Task: estimate the LAK result for C5FeO5 (space group C2/c, No. 15) (under 0.5 GPa pressure) (remark: doubtful).
Answer: harmonic average of the effective mass of holes over crystal directions 6.226 mₑ

Task: estimate the PET-MAD-S 1.6 (machine-learned potential) result for CuInTlCl2Br2 (space group I4mm, No. 107) (remark: doubtful: it relaxed to a cell whose proportions differ from the given one's by over 8%).
Answer: relative energy E_rel (reference: Cmcm ordering) -2.384 meV/atom

Q: What does PET-OMAD-S (machine-learned potential) give for the Ti-Ru-Al compound TiRuAl (space group Amm2, No. 38) (uniaxial [001] strain of -3%)?
A: The average volume per atom is 14.9 A^3/atom.

Task: estimate the AM05+SOC result for the Lu-Au compound LuAu2 (space group Cmmm, No. 65) (in the UAu2 lattice).
Answer: average DOS within approximately ±0.4 eV of the Fermi level 0.623 states/eV per atom

Q: What does GGA-PBEsol give for the Ti-Pd-Ag compound TiPd2Ag4 (space group C2/m, No. 12) (under 5 GPa pressure)?
A: The average volume per atom is 15.3 A^3/atom.

Task: estimate the HSE result for ordered Rb0.5Na0.5AgTe (space group P-3m1, No. 164).
Answer: E_form -0.72 eV atom⁻¹

Task: estimate the GGA-PBEsol result for ZnCoBa2O2S2 (space group P3m1, No. 156) (+3.6% biaxial strain in (0001), no Poisson relaxation).
Answer: calculated VBM–CBM gap 0.33 eV

Task: estimate the DFT-LDA result for Cu2FeSnS4 (CFTS) (space group Fmm2, No. 42).
Answer: net magnetization 0.00 Bohr magnetons per atom

Q: What does GGA-PBEsol give for Na2AgAuSe2 (space group P-6m2)?
A: The average volume per atom is 22.4 A^3/atom.

Q: What does DFT-LDA give for VClBr3 (space group Pmn21, No. 31) (under 0.5 GPa pressure)?
A: The average DOS within approximately ±0.2 eV of the Fermi level is 0.932 states/eV per atom, the degree of spin polarisation around E_F is 100 % and the maximum atom-resolved spin moment is 1.044 μB.

Task: estimate the PET-OMat-S (machine-learned potential) result for the Ta-Al-Ti compound Ta2Al3Ti2 (space group R-3m, No. 166).
Answer: average volume per atom 16.7 A^3/atom

Task: estimate the PBEsol+DMFT result for the V-Ni compound VNi7 (space group Fm-3m, No. 225) (under biaxial strain of +2% in the (001) plane).
Answer: highest long-lived on-site d-electron moment in the paramagnetic (PM) phase 0.346 μB, maximum equal-time d-shell moment 1.936 μB and ratio of the quasiparticle effective mass to the band mass 1.850